First-principles data

trigonal ZnC2O4·4H2O in #152 was studied in r2SCAN+rVV10 shifted to the HSE06 gap, where its optical absorption edge at 1 μm⁻¹ (direct transitions only) equals 5.39 eV, its theoretical onset energy in excess of the band gap Eg equals 0.18 eV, its optical absorption edge at 10 μm⁻¹ (direct transitions only) equals 6.54 eV, its α_direct at λ = 589 nm equals 0.00 per μm and its theoretical maximum power conversion efficiency of a 0.5 μm thick solar cell from direct absorption equals 0.0 %.